With LDA, we obtain for CsRbOsO2F4 (Cm) an enthalpy of mixing ΔH_mix from the C2/m end members Rb2OsO2F4 and Cs2OsO2F4 of 7.332 meV atom⁻¹.